First-principles data

- triclinic Sr5Bi3O12 (P-1, triclinic), (001)-oriented surface: r2SCAN meta-GGA surface energy 0.88 J/m²
- A15 Nb3Sn (Pm-3n, cubic): r2SCAN meta-GGA energy of the cheapest swap of two unlike atoms 0.56 eV
- tetragonal AgZn2InTe4 (I-4, tetragonal): r2SCAN+rVV10 volume 30.6 Å³ per atom
- Ba4Pt (P2/m): r2SCAN meta-GGA volume 54.3 Å³ per atom